Calculated properties

Compound, Case, Method, Remark, Surface stress component parallel to the 7.17 Å lattice vector (positive = tensile) [N/m], "τ_⊥ (surface stress normal to the 7.17 Å cell edge, tension positive) [N/m]", Unsigned shear surface stress along the cell's 7.17 Å side [N/m]
isolated slab with 6 metal-atom layers built from bulk ferroelectric Pca21 ZrO₂ in the (111) orientation, "c-axis polarization, per 46 Å² cell: 1 extra OH⁻ on the positive side, 1 extra H⁺ on the negative side", r²SCAN+rVV10, not checked against measurements, 5.06, 2.75, 0.12